Computed values

* interstitial H in amorphous InGaZnO4 (cooled at 3 K/ps), 168-atom sample no. 3: r2SCAN + transition-state theory (remark: a learned potential made the glass; the activation energy is too high, to judge by measurements) diffusion activation energy of the defect (charge state +1, 100–400 °C) 1.03 eV, lg(D_0 / cm² s⁻¹), charge state +1, Arrhenius fit over 100–400 °C -2.2
* the reaction SiCl4* → SiCl3* + Cl* on Si-terminated tetragonal MoSi2(112) precovered with 7.3 N per nm², 1.24 nm² cell: RPBE//rev-vdW-DF2 (remark: not checked against measurements; the surface itself rearranges; the layer rearranges into a lower form than its reference; the layer has a lower arrangement that the search missed; may include a further rebuilding of the surface) reaction energy relative to isolated adsorbed species, without coadsorbate interactions -0.70 eV
* reaction Mo(C6H6)(CO)3(g) + 3/4 CH3CH(CH3)OH(g) → Mo(s) + 5/4 C6H6(g) + 3/4 CH3C(CH3)O(g) + 3/2 CO2(g): ωB97M(2) with measured sublimation enthalpies (remark: the same calculation in ωB97M-V missed its lab check) enthalpy of reaction at 298 K -0.90 eV
* V (Im-3m), interstitial C, most stable site, C next to 6 V: r²SCAN (remark: run without spin, though r2SCAN would give the crystal moments) C Bader charge -1.86 e, C Bader volume 10.4 Å^3
* gaseous GaCl2(StBu), name: (tert-butanethiolato)dichlorogallium: ωB97M-V without VV10//ωB97X-D3(BJ) (remark: not checked against measurements) electronic contribution to the mean static polarizability 19.0 Å^3
* pristine CoSi₂(111) terminated by a complete Si–Co–Si triple layer, O atom (bonded to C, and to Si of the surface) of intact adsorbed HCOOH, areal coverage of 0.91 per square nanometer: r2SCAN+rVV10 (remark: at best metastable, as a reacted form is lower) r(O-C) 1.25 angstrom, distance from adsorbate O to the bonded surface Si atom 1.84 angstrom, perpendicular height above the outermost heavy atom of the adsorbate-free substrate 1.7 angstrom
* densified non-crystalline SiO₂, one Ar atom, in the ring of 9 Si and 9 O forming one cell's limiting constriction, whose centre lies 1.99 Å from the nearest atom of the undistorted network, shortest contact 2.54 Å for Ar···O: transition-state theory on r2SCAN+rVV10 (remark: not checked against measurements; the glass is a bond-switching model; uncertain by an order of magnitude or more; a real film may be far more permeable) log₁₀ gas permeability in mol·m/(m²·s·Pa), that cell, dilute limit, 25 °C -51.9, log₁₀ gas permeability in mol·m/(m²·s·Pa), that cell, dilute limit, 200 °C -38.0, log₁₀ gas permeability in mol·m/(m²·s·Pa), that cell, dilute limit, 400 °C -31.0, log₁₀ gas permeability in mol·m/(m²·s·Pa), that cell, dilute limit, 900 °C -23.8
* TaN (P6̄m2), N-site Ru, chemical potentials bounded by the elemental phases or spontaneous vacancy formation, competing compounds not considered: RPBE on r2SCAN geometries (remark: not checked against measurements; may not be converged with the cell's size) dissolution energy of Ru from bulk Ru (Ta-rich) 7.96 eV, dissolution energy of Ru from bulk Ru (N-rich) 9.84 eV
* gas-phase reaction SiH3OCH3 → SiH2OCH3 + H: RPBE//PBE0-D3(BJ) (remark: not checked against measurements) ΔH_rxn at 298 K 352.1 kJ/mol
* HCOOH adsorbed on AlN(0001) with NH₂ on 3/4 of the top Al atoms and NH₃ on the remaining 1/4, coverage 1.00 per nm², reacted: split into CHO2 (unbound) and H (on N), 1 O-H bond opened: r2SCAN+rVV10 (remark: not checked against measurements; the slab has an unscreened polarization field; other products may be lower) reactive adsorption energy relative to the gas-phase molecule (negative = exothermic) -0.97 eV
* HfSiO₄ (I4₁/amd), Si vacancy, total spin moment of 4 μB in the +2 charge state and 3 μB in the +1 charge state, with a metastable structure in the +1 charge state: r²SCAN (remark: the same atoms are lower as another defect) mass-weighted lattice relaxation ΔQ between the +2 and +1 charge states 5.40 amu^½ Å, largest single-atom relaxation between charge states +2 and +1 0.84 angstrom
* Cu (Fm3̄m), close-packed A-step edge (square microfacet) on the (111) face, no reconstruction, monolayer-high, from the (335) vicinal surface with 8.0 Å wide terraces: GGA-PBEsol (remark: such dipoles came out smaller than the few measured ones) dipole moment per step-edge period μ_step (positive for a work function decrease) 0.126 D
* SrTiO₃ (perovskite, 8 f.u. cell, 2 Hf in place of Ti), one quasi-random cell, stress-free, space group Cc: r2SCAN+rVV10 (remark: not checked against measurements; functionals give different space groups) O-projected weight of the valence band edge 0.98, fraction of Ti character at the bottom of the conduction band 0.90, fraction of O character at the bottom of the conduction band 0.07
* SiBrI₂(a) → SiI₂(a) + Br(a) on the Si-terminated (112) face of the tetragonal polymorph of WSi₂: optB88-vdW//rev-vdW-DF2 (remark: the same calculation in rev-vdW-DF2 missed its lab check; the saddle has no imaginary mode on a rigid slab) activation energy from the adsorbed reactant 0.09 eV
* benzotriazole adsorbed on bare monoclinic ZrO2(-111), intact molecule, surface coverage 0.75 nm^-2: rev-vdW-DF2//r2SCAN+rVV10 E_ads (negative for stable adsorption) -1.50 eV
* substrate-free Hf₀.₅Zr₀.₅O₂ film with a thickness of 8 cation layers, cut parallel to the (001) plane of the polar Pca21 crystal, polar c axis, alternating Hf and Zr planes, relaxed in-plane lattice parameters, as-cut areas used, clean surfaces labeled by the as-cut polarization: r2SCAN+rVV10 (remark: not checked against measurements; the film left that phase as it relaxed, and what it became depends on the search) surface excess energy per unit area relative to the parent crystal, averaged over both sides 1.371 J/m2, energy with respect to the bulk monoclinic (P21/c) phase 322.1 meV per cation, difference in vacuum energy level, positively poled face minus negatively poled face 0.01 eV
* amorphous In-Ga-Zn oxide (In:Ga:Zn = 1:1:2), O atom (bonded to 1 Ga and 3 Zn at 1.89 to 2.07 Å), defect-free, quenched sample 5: HSE06 on r2SCAN geometries (remark: such values missed their lab check; a learned potential made the glass) C_Q (e²qQ/h) of ¹⁷O -3.02 MHz
* In-Ga-Zn oxide (amorphous, 3:1:1 metal atomic ratio), O atom (bonded to 2 In and 1 Ga; 3.77 Å from the defect) at interstitial H (charge -1; as H on metal; nearest metals In at 1.8 Å, Ga at 1.8 Å, In at 3.1 Å, Ga at 3.1 Å and In at 3.4 Å): LAK on r2SCAN geometries (remark: such values missed their lab check; a learned potential made the glass; usually not the lowest form at this charge; the sign means little, as η is near 1) C_Q (e²qQ/h) of ¹⁷O -3.92 MHz
* Ru(0001), with a full layer of H in fcc hollows, reaction SiMe3(NMe2) → SiMe3* + NMe2* (SiMe3(NMe2) = (dimethylamino)trimethylsilane), 1.01 nm² cell: rev-vdW-DF2//r2SCAN+rVV10 (remark: r2SCAN+rVV10 missed its lab check on barriers) transition-state energy relative to the adsorbed state 2.31 eV, ΔE‡ relative to the separated reactants 1.70 eV
* clean (110) surface of tungsten, reaction Hf(NMe2)4 → C8H23HfN4* + H* (by C-H scission; Hf(NMe2)4 = tetrakis(dimethylamido)hafnium) at a full inhibitor layer of bis(dimethylamino)dimethylsilane (bound by SiMe2(NMe2)2 → SiC4H12N* + C2H6N*; 1.3 per nm²), A = 1.48 nm² per cell: optB88-vdW//r2SCAN+rVV10 (remark: not checked against measurements; the inhibitors move aside, over an unknown barrier) ΔE, separated reactants → adsorbed products 0.35 eV
* the aqueous cleavage of the Si-O bond of Si(OSiH3)2(OCH3)-OSiH3 (a cluster model of SiO2) by F⁻, 3 further explicit waters, etchant at 1 mol/L, associative path: r2SCAN-D4/SMD//B3LYP-D4 (remark: this method missed its lab check) Gibbs energy change ΔG for forming the prereaction complex from the separated reactants at 25 °C 34.9 kJ/mol, Gibbs free energy of the intermediate (adduct) relative to the separated reactants at 25 °C 18.4 kJ/mol, ΔG(isolated reactants → transition state 2) for cleavage of the Si–O bond at 25 °C 74.1 kJ/mol, free energy of the product complex with respect to the isolated reactants at 25 °C 22.9 kJ/mol
* dissociative attachment of a free electron to SeOCl (gas phase, products SeO⁻ and Cl): r2SCAN-D4//ωB97X-D3(BJ) (remark: not checked against measurements) thermodynamic threshold (T = 0 K) 1.07 eV
* otherwise clean Si(001)-2×1, with one C atom just under the site, reaction SiH2Cl* → SiH2* + Cl* (decomposition of an adsorbed fragment; the group's Cl moves to a surface Si atom that is two bonds from its site, and its Si atom bonds to a surface Si atom that is two bonds from its site) at the two atoms of one dimer (Si-SiH2Cl and Si-Cl), 2.36 nm² cell: RPBE//r2SCAN+rVV10 (remark: not checked against measurements) ΔE_r (product at best site found) -1.11 eV
* amorphous HfO₂ surface with 6.7 OH groups per nm² on which MoF₆ has dissociated into adsorbed MoF₅ and F (one O atom moves from the surface to Mo as the product relaxes), reaction MoOF5* + H2 → MoHOF4* + HF, A = 1.19 nm², P = 10 Pa: transition-state theory on rev-vdW-DF2//r2SCAN+rVV10 (remark: not checked against measurements; one patch of a glass that a learned potential made; the precursor's own reaction is doubtful; with estimated vibrations) Arrhenius desorption energy E_des of the gaseous product, T = 250 °C 0.54 eV, log10 of the rate coefficient for desorption of the gaseous product in s⁻¹ at 250 °C 10.7